{"compound": "tetragonal MoRh3Ga2", "space_group": "P4/mmm", "method": "hybrid DFT (HSE06)", "remark": "without LO-TO splitting", "highest optical phonon frequency at Γ [1/cm]": 256}
{"compound": "trigonal CaSn2", "space_group": "P-3m1", "system": "+4.5% uniaxial strain along [11-20]", "method": "DFT (r2SCAN)", "strain energy [meV per atom]": 7.878, "tension-positive uniaxial stress [GPa]": 1.755}
{"compound": "rhombohedral Mg3Ti2", "space_group": "R-3m", "method": "DFT (LDA)", "calculated bandgap energy [eV]": 0.00}
{"compound": "orthorhombic NiAsS", "space_group": "Pmn21", "method": "DFT-PBEsol", "polycrystalline longitudinal sound velocity [km s⁻¹]": 5.850, "vt (polycrystal) [km s⁻¹]": 3.076, "Debye characteristic temperature from elastic data [K]": 413.2}
{"compound": "rhombohedral HgZn4S2Se3", "space_group": "R3m", "method": "DFT-PBEsol", "ΔEf [eV per atom]": -0.60}
{"compound": "trigonal InGa2Al3As6", "space_group": "P3m1", "system": "+3% biaxial strain in the (0001) plane", "method": "DFT-PBEsol", "strain energy [meV per atom]": 19.00, "⟨σ∥⟩ (tension positive) [GPa]": 4.092}
{"compound": "CsRbCaH4", "space_group": "I4mm", "method": "DFT-PBEsol", "harmonic mean of the directional hole effective masses [m_0]": 1.032, "arithmetic mean of the Voigt and Reuss shear moduli [GPa]": 12.21, "isotropic Young's modulus in the Voigt–Reuss–Hill (VRH) scheme [GPa]": 29.89, "elastic stiffness coefficient c11 [GPa]": 40.77, "elastic stiffness coefficient c12 [GPa]": 8.24}
{"compound": "trigonal Mo2W7", "space_group": "P-3m1", "method": "DFT (LDA)", "density of states within about 0.2 eV of the Fermi energy [states/eV per atom]": 0.516}
{"compound": "triclinic AuBr3", "space_group": "P-1", "system": "at 1.5 GPa", "method": "r²SCAN+D3(BJ)", "remark": "without LO-TO splitting", "highest optical phonon frequency at Γ [1/cm]": 253}
{"compound": "trigonal Lu2In3Ga3N8", "space_group": "P3m1", "method": "DFT (LDA)", "remark": "doubtful: it includes the strain energy of another functional's geometry", "ΔEf [eV per atom]": -0.72}
{"compound": "trigonal Zn3S2Te", "space_group": "P3m1", "system": "-1% biaxial strain in the (0001) plane", "method": "PET-MAD-S 1.6 (machine-learned potential)", "volume [Å^3/atom]": 22.1}
{"compound": "AgScSO5", "space_group": "C2/c", "method": "MACE-MPA-0 (machine-learned potential)", "ΔEf [eV per atom]": -1.95}
{"compound": "rhombohedral NiSiO3", "space_group": "R-3", "system": "-1.5% uniaxial strain along [0001]", "method": "DFT-PBEsol", "lowest zone-center optical phonon frequency (negative if imaginary) [1/cm]": 207.6}
{"compound": "L12 Au3Cu", "method": "HISS", "remark": "without LO-TO splitting", "highest optical phonon frequency at Γ [1/cm]": 157}
{"compound": "trigonal WVS3Se", "space_group": "P3m1", "method": "r²SCAN+D3(BJ)", "net magnetization [μ_B/atom]": 0.15}
{"compound": "tetragonal CoNi2", "space_group": "I4/mmm", "system": "-1% biaxial strain in the (001) plane", "method": "DFT (LDA)", "net magnetization [μ_B/atom]": 1.01}